Computed values

Q: What does DFT (PBEsol) give for polar orthorhombic (Pca21) ZrO2 with Ce on 12.5% of the cation sites, with the dopants filling adjacent cation planes in turn, normal to the polar phase's b axis (stress-free, Zr28Ce4O64 cell, uniform polarization reversal with oxygen crossing the cation planes, through Pbcm) (remark: not checked against measurements)?
A: The ferroelectric switching barrier is 136.4 meV per formula unit, the energy difference between the reversed and initial states at fixed dopant positions is -0.2 meV per formula unit and the ½ΔP on switching, c-axis component is 72.5 μC/cm2.

Task: estimate the r²SCAN-D4//ωB97X-D3(BJ) result for the gas-phase dissociation Zr(CH2SiMe3)Cl3 → ZrCl3 + CH2SiMe3 (remark: not checked against measurements).
Answer: D_0 3.01 eV

Task: estimate the r²SCAN+rVV10 result for the reaction P-O + HF → P-F + H-O of one molecule with one P-O bond in borophosphosilicate glass with a 3:2:14 molar ratio of boron to phosphorus to silicon (model composition Si28B6P4O75) (unreacted molecule beside a typical bond of length 1.56 Å, where the P under attack has 4 O neighbors and the departing O has 1 P and 1 Si, at 151° to the bond) (remark: the glass is a bond-switching model).
Answer: d(P–O) between the attacked and leaving atoms 1.56 Å, d(P–F) between the attacked atom and the F from the molecule 3.27 Å, distance between the attacking molecule's fluorine and the transferring hydrogen 0.97 Å and internuclear distance r from the migrating H to the leaving-group O 3.94 Å

Q: What does B3LYP-D4/C-PCM give for the second intermediate in the aqueous cleavage of the Si-O bond of Si(OH)3-OSn(OH)3 (a cluster model of a silicate of Sn) by H3PO4 (3 further explicit waters, etchant at 1 mol/L, associative path; at this point: adduct)?
A: The silicon–oxygen separation along the bond to the leaving group is 1.651 Å.

Task: estimate the HSE06 on r²SCAN geometries result for a Ga atom (neighbours O at 1.81, 1.86, 1.87 and 1.89 Å; nearest metal Ga at 3.09 Å; 5.15 Å from the defect) at an O vacancy holding one H (charge 0; as H on metal; the missing O was bonded to 2 Ga and 1 Zn; nearest metals Ga at 1.6 Å, Ga at 1.8 Å, Zn at 2.2 Å, Ga at 2.9 Å and Ga at 3.1 Å) in amorphous Ga-Zn mixed oxide with a molar Ga-to-Zn ratio of 5:1 (remark: a learned potential made the glass; it may ionize in a larger cell; this form is never the stable one in HSE06).
Answer: s-projected atomic spin population (PAW sphere) 0.007 electrons, p-projected spin density integrated over the atomic PAW sphere 0.003 electrons and local d spin magnetization in the PAW sphere 0.001 electrons

Q: What does RPBE give for the Σ83(735)[11-2] symmetric tilt grain boundary in fcc rhodium (remark: the same calculation in r2SCAN missed its lab check)?
A: The grain boundary formation energy is 1.271 J m-2.

Task: estimate the r2SCAN meta-GGA result for an O atom (bonded to 1 In and 2 Ga; to 1 In and 3 Ga without the defect; 2.21 Å from the defect) at an O vacancy holding one H (charge +1; as H on metal; the missing O was bonded to 2 In and 1 Ga; nearest metals In at 2.0 Å, In at 2.4 Å, Ga at 2.4 Å, Ga at 3.2 Å and Zn at 3.5 Å) in amorphous InGaZnO_x (In/Ga/Zn molar ratio 3/1/2) (remark: such values missed their lab check; a learned potential made the glass).
Answer: C_Q(¹⁷O) 3.43 MHz and EFG asymmetry parameter η 0.83

Q: What does RPBE give for Ta (Im-3m, no. 229) (under uniaxial strain perpendicular to (110), in-plane lattice parameters fixed)?
A: The tensile Cauchy stress σ at a strain of 1.2% is 3.20 GPa, the tensile Cauchy stress σ at a strain of 3% is 7.70 GPa and the tensile Cauchy stress σ at a strain of 6% is 13.9 GPa.